{"formula": "EuSrO2", "sg": "P2/m", "xc": "DFT-PBE", "electronic density of states near the Fermi level (within about 0.4 eV) [states/eV per atom]": 0.542, "spin polarisation near the Fermi level [%]": 81.59, "largest on-site spin moment [μ_B]": 6.585}
{"formula": "PbGe5", "sg": "C2/m", "case": "under uniaxial strain of +3% in the [100] direction, other dimensions fixed", "xc": "DFT-PBE", "electronic density of states near the Fermi level (within about 0.4 eV) [states/eV per atom]": 0.234, "uniaxial stress (+ tensile, − compressive) [GPa]": 2.487}
{"formula": "TaMo5N6", "sg": "C2/m", "xc": "DFT-PBE", "electronic density of states near the Fermi level (within about 0.4 eV) [states/eV per atom]": 0.413}
{"formula": "AuCu9Ga2", "sg": "P3m1", "case": "-1.6% biaxial strain in the (0001) plane", "xc": "DFT-PBE", "electronic density of states near the Fermi level (within about 0.4 eV) [states/eV per atom]": 0.320, "mean in-plane stress σ∥ (positive = tensile) [GPa]": -3.194}
{"formula": "TiNbSi4", "sg": "Pmma", "case": "-1.5% biaxial strain in the (001) plane", "xc": "DFT (LDA)", "electronic density of states near the Fermi level (within about 0.4 eV) [states/eV per atom]": 0.361}
{"formula": "NbMo3S7Se", "sg": "P3m1", "xc": "rSCAN", "remark": "doubtful", "electronic density of states near the Fermi level (within about 0.4 eV) [states/eV per atom]": 0.184}
{"formula": "LuBa2Cu3O6", "sg": "P4/mmm", "case": "biaxial ε∥ = -2.4%, (001) plane", "xc": "DFT-PBEsol", "remark": "doubtful: the average over energy may be far from the value at the Fermi level itself, and can even change the other way", "electronic density of states near the Fermi level (within about 0.4 eV) [states/eV per atom]": 0.306}
{"formula": "Si3C2Ge", "sg": "P3m1", "case": "at 4 GPa", "xc": "rev-vdW-DF2", "remark": "doubtful: the average over energy may be far from the value at the Fermi level itself, and can even change the other way", "electronic density of states near the Fermi level (within about 0.4 eV) [states/eV per atom]": 0.214}